DFT results

compound	space group	system	method	result
ScGe2	Cmcm	-	r²SCAN	cell parameter a 3.860 Å; unit-cell parameter b 15.08 Å; lattice parameter c 3.789 Å; density ρ 5.727 g/cm3; average nearest-neighbor distance 2.678 Å; min. internuclear distance 2.533 Å
alpha-Zn3V2O8	-	vanadium-site Bi (Bi_V), 1 in 4	r²SCAN	substitutional energy 6.96 eV
Cu3Au-type CrPt3 (311) surface	-	3.5 Å film	HISS	net spin moment 0.86 μB/atom
NbVMo2Se6Te2	Imm2	-	PBEsol+DMFT	largest long-lived d-shell local moment in the paramagnetic state 0.886 μB; maximum short-time (τ = 0) d-shell moment 1.982 μB; quasiparticle mass renormalization 1.571